Simulation summary

YbAgIn₂ (space group Cmcm) by PET-OMat-S (machine-learned potential) → volume per atom 23.3 Å³ per atom